Q: What does DFT (r2SCAN) give for Cu2ZnI4 in I-42m (+1% uniaxial strain along [100])?
A: The static εr is 7.